## KCrO₂ in No. 12, +2% biaxial strain in the (100) plane, other dimensions held
PBEsol results
mean nearest-neighbour (NN) spacing: 2.186 angstrom
minimum first-shell distance around O: 2.030 angstrom
d_max from O to its first coordination shell: 2.044 angstrom

## PtNi₃Ge₄ in No. 146, on the lattice of PtNi3Si4
LDA results
mean density of states in a window of roughly ±0.2 eV centred on E_F: 0.332 states/eV per atom

## ordered NiGe₀.₂₅Si₀.₇₅ in No. 6, +0.75% uniaxial strain along [001]
LDA results
mean density of states in a window of roughly ±0.2 eV centred on E_F: 0.274 states/eV per atom
strain energy: 0.355 meV/atom
uniaxial stress (+ tensile, − compressive): 1.170 GPa

## hexagonal Li₃Sb in No. 194
PBE results
ε(0): 12.6

## K₃NaCrCl₆ in No. 166, at 4 GPa
r²SCAN results
mean atomic volume: 24.5 A^3/atom

## Mg₄Mn₁₂CdGa₁₂ in No. 217
PBE results
lattice constant a: 9.637 angstrom

## ordered Zr₀.₅Ti₀.₅SnTe₄, 2D sheet
HSE06 results
remark: doubtful: this k-mesh is coarse for a metal
workfunction: 5.23 eV

## CaCr₂PAs in No. 107
LDA results
calculated E_gap: 0.00 eV